Computed values

Zn4Zr5Mg(101) slab (P4/mmm), thickness t = 13.0 Å by PBEsol -> calculated electronic band gap 0.00 eV
Bi3Hf4Sb5 (Fmm2) by PBEsol -> alloy formation enthalpy from the P4/nmm parent compounds HfSb2 and HfBi2 3.405 meV atom⁻¹
Al2GaYN4 (Pm), neutral nitrogen monovacancy (next to 3 Al), 32 atoms/cell by DD-r2SCANH (remark: doubtful) -> calculated width of the largest electronic gap close to EF 1.719 eV
wurtzite ZnTe (P63mc), Fe substituting for Zn, 5.56% Fe by r2SCAN+rVV10 -> total magnetic moment per cell 4 μB, largest single-site spin moment (m_max) 3.415 μB
Y5ScAl4 (P4/mmm), (110) surface, 5.0 Å film by BEEF-vdW -> calculated electronic band gap 0.00 eV
Al6NiFe5 (Cmmm) by MS-PBEl -> total magnetic moment per atom 0.18 μB per atom
Ga2Ir2Ta2Zr (R-3m), neutral iridium monovacancy, 28 atoms/cell by MS0 -> electronic density of states near the Fermi level (within about 0.4 eV) 0.536 states/eV per atom
In7Ni3 (Im-3m) by r2SCAN+rVV10 -> electronic density of states near the Fermi level (within about 0.4 eV) 0.270 states/eV per atom